DFT results

| Crystal | Case | Functional | ε_HOMO of the product slab relative to the vacuum level after removal of any volatile product [eV] | Lowest unoccupied eigenvalue of the final-state slab (E_vac = 0, any gas-phase product removed) [eV] | Outward dipole of the supercell after the reaction and removal of any gaseous by-product, minus that of the pre-reaction surface [e Å] |
|---|---|---|---|---|---|
| hydroxylated α-cristobalite SiO2(101) (single silanols, 4.9 OH/nm²) | reaction O-H* + SiH2(NEt2)2 → O-SiH(NEt2)2* + H2 (first ligand exchange), simulation cell of area 1.63 nm² | r²SCAN+rVV10 | -5.16 | -1.00 | 0.55 |